Simulation summary

* α-cristobalite SiO₂(101) surface with 4.9 single silanol groups per nm², O atom (in C4H8O; bonded to C, and to Si of the surface) of reacted butanal (turned into C4H9O2 (with OH from the slab, on Si)), surface coverage 0.61 nm⁻²: HSE06 ΔSCF on r²SCAN+rVV10 geometries (remark: its lab check passed, but had no case like this; other products may be lower) O 1s binding energy (referenced to the vacuum level of the adsorbate-free surface, calibrated to one measured line) 537.77 eV, O 1s binding energy shift relative to the substrate peak -0.19 eV